Computed values

* Sr4Nb3SbO14 in Cm: LDA (remark: doubtful: it includes the strain energy of another functional's geometry) mixing enthalpy with respect to Cmc21 Sr2Nb2O7 and Cmc21 Sr2Sb2O7 -7.387 meV atom⁻¹